Calculated properties

r²SCAN+rVV10 gives Pa2AgRb2Se6 [C2/m, monoclinic] a magnetisation of 0.033 T.